r2SCAN molecular dynamics gives the tungsten recoil atom in tungsten disulfide (WS₂) (2H polytype (6 S neighbours), 150-atom box at 0 K on the r2SCAN+rVV10 lattice, knock-on velocity parallel to [-0.32 1 -0.68 -0.47], 16° from head-on at a bonded neighbour, clearing the S atom 2.3 Å ahead by 0.7 Å) a greatest kinetic energy of any other atom (after a recoil of 6.91 eV) of 1.6 eV, a greatest kinetic energy of any other atom (after a recoil of 11.9 eV) of 3.0 eV, a greatest kinetic energy of any other atom (after a recoil of 17.2 eV) of 4.6 eV, a greatest kinetic energy of any other atom (after a recoil of 18.8 eV) of 5.1 eV and a greatest kinetic energy of any other atom (after a recoil of 20.6 eV) of 5.7 eV.